DFT results

LiBC (space group F-43m) by r2SCAN → net moment 0.00 μB per atom
rhombohedral Ti₄B₂N (space group R3̄m, No. 166) by r2SCAN (remark: the magnetic order is undecided) → net moment 0.07 μB per atom
monoclinic Cs₂BiCu₃S₄ (space group C2/m, No. 12) by r2SCANh → net moment 0.00 μB per atom
orthorhombic ZrTiVO₆ (space group Pna2₁, No. 33) by r2SCAN+U (remark: the magnetic order is undecided) → net moment 0.11 μB per atom
LaRhB (space group R3m) by r2SCAN → net moment 0.00 μB per atom
trigonal Ti₂AuZnSb₃ (space group P3m1, No. 156) by r2SCAN+rVV10 → net moment 0.00 μB per atom
orthorhombic Ta₂Mn₂Fe₂Si₅ (space group Ibam, No. 72) by r2SCAN → net moment 0.00 μB per atom
Cu3ZnFe8O16 (space group P-4m2) by r2SCAN+U → net moment 1.32 μB per atom
AlPO3 (space group R3) by r2SCAN → net moment 0.00 μB per atom
rhombohedral Ta₂RhZn (space group R3̄m, No. 166) by r2SCAN → net moment 0.00 μB per atom
monoclinic Si₂Se₃ (space group C2/m, No. 12) by r2SCAN+rVV10 → net moment 0.00 μB per atom
monoclinic Pb₃CdZn₂O₆(OH)₆ (space group P2₁/c, No. 14) by r2SCAN+rVV10 → net moment 0.00 μB per atom